Calculated properties

Zr$_2$TiGa$_2$ intermetallic in #71; r²SCAN; average partial charge on zirconium by Bader partitioning 1.21 e; average partial charge on titanium by Bader partitioning 0.77 e; average partial charge on gallium by Bader partitioning -1.59 e
Bi$_6$IrO$_{12}$ (bismuth iridium oxide) in #148; r²SCAN; mean combined spin moment of each Ir atom and the polarization it induces 2.64 Bohr magnetons
Bi$_2$OS$_2$ in #129; r2SCAN+rVV10; bulk-to-shear modulus ratio 2.28; P-wave velocity V$_P$ 3.86 km s⁻¹; transverse sound velocity 2.03 km s⁻¹; average acoustic velocity 2.27 km s⁻¹; θ$_D$ 242 K; amorphous limit of the lattice thermal conductivity 0.57 W/(m K)
Y$_2$AgIn intermetallic in #123; r²SCAN; occupation n_4d per Y atom 2.1; Y 4d-band center vs. E$_F$ (occupied states) -1.97 eV; occupation n_4d per Ag atom 9.7; Ag 4d-band center vs. E$_F$ (occupied states) -5.22 eV; occupation n_5s per In atom 1.2; In 5s-band center vs. E$_F$ (occupied states) -5.78 eV
Li$_3$NpS$_4$ (lithium neptunium sulfide) in #13; r²SCAN; Np–S nearest-neighbor distance 2.53 Å; Li–S nearest-neighbor distance 2.59 Å
AgSn$_2$Bi intermetallic in #166; r2SCAN+rVV10; formation energy per atom 0.16 eV atom⁻¹
Sr$_2$ZnSbO$_6$ in #14; r²SCAN; Sr-4d N(E$_F$) per eV per Sr atom 0.038; Zn-3d N(E$_F$) per eV per Zn atom 0.32; Sb-5s N(E$_F$) per eV per Sb atom 0.002; Sb-5p N(E$_F$) per eV per Sb atom 0.012; O-2p N(E$_F$) per eV per O atom 0.80
Ca$_4$Ag$_3$In intermetallic in #25; r²SCAN; maximum ρλ over the transport axes 28.5 ×10⁻¹⁶ Ω m²
Y$_3$Pt$_7$Cu$_2$ intermetallic in #166; r²SCAN; Y-4d N(E$_F$) per eV per Y atom 0.53; Pt-5d N(E$_F$) per eV per Pt atom 0.47; Cu-3d N(E$_F$) per eV per Cu atom 0.19
Sr$_3$In$_8$Ge$_3$ (strontium indium germanide) in #71; r²SCAN; Drude plasma frequency 3.55 eV; square root of the mean-square Fermi velocity 5.76 ×10⁵ m/s; electrical resistivity times electron MFP 24.2 ×10⁻¹⁶ Ω m²; lowest free-carrier plasma energy 3.03 eV; maximum plasma frequency 4.40 eV; ρ × λ (best axis) 17.3 ×10⁻¹⁶ Ω m²
Ca$_3$Au$_4$Zn$_2$ intermetallic in #12; r²SCAN; interband ε$_2$ at 0.5 eV 78; interband ε$_2$ at 0.75 eV 40; interband ε$_2$ at 1 eV 21; interband ε$_2$ at 1.25 eV 15; interband ε$_2$ at 1.5 eV 15; interband ε$_2$ at 2 eV 13
Mg2ScCl6 in P-1; r2SCAN+rVV10; effective mass of electrons in the layer plane 6.0 m_e; density of states effective mass for electrons 7.8 m_e; effective density of states at the conduction band edge at room temperature 5.5e+20 cm⁻³; energy difference from the first conduction band to the next with the same spin 0.11 eV; energy of the opposite-spin conduction band minimum above the CBM 0.11 eV; m$_h$* 9.6 m_e
Zr$_2$ON$_2$ in #1; r²SCAN; r²SCAN energy gap without spin-orbit interaction 2.09 eV
C$_{10}$H$_{14}$O$_2$ in #14; r2SCAN+rVV10; Bader volume averaged over C sites 9.7 Å³; Bader volume averaged over H sites 6.5 Å³; Bader volume averaged over O sites 13.4 Å³
ordered TaW$_{0.25}$Mo$_{0.75}$ in #47; r²SCAN; real part ε$_1$ of the complex permittivity for 633 nm light -2.9; absorptive part ε$_2$ of the complex permittivity for 633 nm light 16
Ra$_2$MgMoO$_6$ (radium magnesium molybdenum oxide) in #225; r2SCAN shifted to the HSE06 gap; direct absorption edge (α = 10 μm⁻¹) 3.99 eV; absorption coefficient at 589 nm from direct transitions 0.00 per μm; ideal solar cell efficiency η (thickness L = 0.5 μm, direct absorption) 0.5 %